* tetragonal CaPd$_{4}$P$_{3}$ (P4/mmm), (113) surface: DFT-r2SCAN surface energy 0.87 J/m²
* monoclinic Ti$_{8}$Si (C2/m), (31$\bar{1}$) surface: DFT-PBEsol surface energy 2.21 J/m²
* orthorhombic La$_{4}$CoSn$_{8}$ (Pmm2), (001) surface: DFT-r2SCAN surface energy 0.89 J/m²
* orthorhombic Bi$_{3}$SnS$_{6}$ (Cmc2$_{1}$), (201) surface: r2SCAN+rVV10 (remark: perhaps lowered by a distortion) surface energy 0.39 J/m²